Calculated properties

CaPtSn in No. 62, (001) slab, Ca-terminated, with Pt beneath / r2SCAN / surface relaxation Δz of the outer Ca atoms (relative to the slab center, outward positive): -0.13 Å
NaMnF4 in No. 14, (010) slab, F-terminated, with F beneath / r2SCAN+U / surface relaxation Δz of the outer F atoms (relative to the slab center, outward positive): -0.45 Å
Sr2Au3InGe4 in No. 115, (001) slab, terminated by half a layer of AuIn, with Ge beneath / r2SCAN / surface relaxation Δz of the outer Au atoms (relative to the slab center, outward positive): -0.76 Å / surface relaxation Δz of the outer In atoms (relative to the slab center, outward positive): -0.46 Å
UTe4Br5 in No. 2, (011) slab, Br-terminated, with U beneath / r2SCAN+rVV10 / surface relaxation Δz of the outer Br atoms (relative to the slab center, outward positive): -0.05 Å
Ni9O10 in P-1, (2-21) surface, ending in O over Ni9O8 / r2SCAN+U / surface relaxation Δz of the outer O atoms (relative to the slab center, outward positive): 0.03 Å
Ag2GaAlO4 in No. 164, (10-11) slab, terminated by half a layer of Ga, with O beneath / r2SCAN / surface relaxation Δz of the outer Ga atoms (relative to the slab center, outward positive): -0.35 Å
Cs3NpO2Cl4 in No. 15, (11-1) slab, Cs2Cl-terminated, with 2 Cl beneath / r2SCAN+rVV10 / surface relaxation Δz of the outer Cs atoms (relative to the slab center, outward positive): -0.11 Å / surface relaxation Δz of the outer Cl atoms (relative to the slab center, outward positive): -0.09 Å
BaSn2O3 in No. 15, (111) slab, Sn-terminated, with Ba beneath / r2SCAN / surface relaxation Δz of the outer Sn atoms (relative to the slab center, outward positive): 0.00 Å
gadolinium oxybromide in No. 129, (001) slab, Br-terminated, with Gd beneath / r2SCAN+rVV10 / surface relaxation Δz of the outer Br atoms (relative to the slab center, outward positive): 0.04 Å
SrCaCrF7 in No. 62, (100) slab, F-terminated, with CaF4 beneath / r2SCAN+U / surface relaxation Δz of the outer F atoms (relative to the slab center, outward positive): -0.10 Å
Ba3ZrS5 in I4/mcm, (110) surface, ending in half a plane of Ba2S2 over BaS2 / r2SCAN+rVV10 / surface relaxation Δz of the outer S atoms (relative to the slab center, outward positive): 0.01 Å / surface relaxation Δz of the outer Ba atoms (relative to the slab center, outward positive): -0.34 Å
MgZr3PdPt2In2 in Amm2, (010) surface, ending in Zr over Pt / r2SCAN / surface relaxation Δz of the outer Zr atoms (relative to the slab center, outward positive): -0.27 Å
YFe2B2 in No. 139, (101) slab, B-terminated, with Fe beneath / r2SCAN / surface relaxation Δz of the outer B atoms (relative to the slab center, outward positive): -0.23 Å
ordered GeTe0.75S0.25 in No. 13, (010) slab, Te-terminated, with Ge2S beneath / r2SCAN+rVV10 / surface relaxation Δz of the outer Te atoms (relative to the slab center, outward positive): 0.11 Å
Bi2OS2 in No. 36, (150) slab, terminated by half a layer of O2S2, with Bi beneath / r2SCAN / surface relaxation Δz of the outer O atoms (relative to the slab center, outward positive): -0.35 Å / surface relaxation Δz of the outer S atoms (relative to the slab center, outward positive): -0.01 Å
ScFe6Sn6 in No. 191, (0001) slab, terminated by half a layer of Sn, with Sn beneath / r2SCAN / surface relaxation Δz of the outer Sn atoms (relative to the slab center, outward positive): 0.10 Å
iron orthogermanate in No. 88, (001) slab, terminated by half a layer of Fe2O4, with Ge, Fe2O4 and Ge beneath / r2SCAN+U / surface relaxation Δz of the outer O atoms (relative to the slab center, outward positive): 0.10 Å / surface relaxation Δz of the outer Fe atoms (relative to the slab center, outward positive): -0.32 Å
GaAlSe3 in No. 9, (010) slab, AlSe2-terminated, with Ga2Se2 beneath / r2SCAN+rVV10 / surface relaxation Δz of the outer Al atoms (relative to the slab center, outward positive): -0.45 Å
Ba3NbP3O in No. 62, (011) slab, BaP-terminated, with BaP and NbO beneath / r2SCAN+rVV10 / surface relaxation Δz of the outer P atoms (relative to the slab center, outward positive): -0.03 Å / surface relaxation Δz of the outer Ba atoms (relative to the slab center, outward positive): -0.03 Å
ordered In1.5Ga0.5O3 in No. 148, (21-34) slab, InO-terminated, with InO2 beneath / r2SCAN / surface relaxation Δz of the outer O atoms (relative to the slab center, outward positive): 0.03 Å / surface relaxation Δz of the outer In atoms (relative to the slab center, outward positive): -0.32 Å
La3HfBi5 in No. 193, (10-10) slab, La-terminated, with Bi beneath / r2SCAN+rVV10 / surface relaxation Δz of the outer La atoms (relative to the slab center, outward positive): -0.30 Å
MnC2O4·2H2O in No. 15, (100) slab, H-terminated, with O beneath / r2SCAN+U+rVV10 / surface relaxation Δz of the outer H atoms (relative to the slab center, outward positive): -0.05 Å
CuPSe in No. 62, (100) slab, Se-terminated, with Cu beneath / r2SCAN / surface relaxation Δz of the outer Se atoms (relative to the slab center, outward positive): 0.10 Å
InTe2Se in No. 11, (100) slab, TeSe-terminated, with Te beneath / r2SCAN+rVV10 / surface relaxation Δz of the outer Se atoms (relative to the slab center, outward positive): 0.21 Å / surface relaxation Δz of the outer Te atoms (relative to the slab center, outward positive): 0.03 Å
ZnBeSe2 in No. 26, (010) slab, Se-terminated, with Be beneath / r2SCAN / surface relaxation Δz of the outer Se atoms (relative to the slab center, outward positive): 0.11 Å
YAgW2O8 in No. 12, (010) slab, Y-terminated, with 2 O and W beneath / r2SCAN / surface relaxation Δz of the outer Y atoms (relative to the slab center, outward positive): -0.60 Å
BaHfV2O8 in No. 164, (10-12) slab, O-terminated, with O beneath / r2SCAN / surface relaxation Δz of the outer O atoms (relative to the slab center, outward positive): -0.67 Å
LiDyP4O12 in C2/c, (110) surface, ending in half a plane of P2O4 over O / r2SCAN / surface relaxation Δz of the outer P atoms (relative to the slab center, outward positive): -1.05 Å
Sc3AgZn2 in No. 123, (101) slab, ScZn-terminated, with ScAg beneath / r2SCAN / surface relaxation Δz of the outer Sc atoms (relative to the slab center, outward positive): -0.15 Å / surface relaxation Δz of the outer Zn atoms (relative to the slab center, outward positive): -0.10 Å
ordered Zr0.5Ti0.5F3 in No. 166, (01-12) slab, F-terminated, with ZrTiF4 beneath / r2SCAN+U / surface relaxation Δz of the outer F atoms (relative to the slab center, outward positive): -0.03 Å
MoPt2 in Immm, (110) surface, ending in MoPt2 over MoPt2 / r2SCAN / surface relaxation Δz of the outer Mo atoms (relative to the slab center, outward positive): -0.11 Å / surface relaxation Δz of the outer Pt atoms (relative to the slab center, outward positive): 0.00 Å
LaTi2Ir2 in No. 139, (103) slab, Ti-terminated, with Ir beneath / r2SCAN / surface relaxation Δz of the outer Ti atoms (relative to the slab center, outward positive): 0.01 Å